DFT results

Q: What does r²SCAN give for Zr6ON (space group R32)?
A: The electron-phonon coupling parameter λ_ep is 0.54, the partial λ of the lowest three phonon branches relative to λ_tot is 9 %, the superconducting transition temperature is 2.2 K, the superconducting Tc from anisotropic theory is 2.5 K, the superconducting transition temperature from the McMillan formula is 2.4 K and the Allen–Dynes T_c is 2.5 K.

Task: estimate the r²SCAN result for Mo2C (molybdenum hemicarbide) (space group P-31m, No. 162).
Answer: percent change in lattice parameter a per 1% change in volume 0.35 and percentage change in lattice constant c for a volume change of 1% 0.31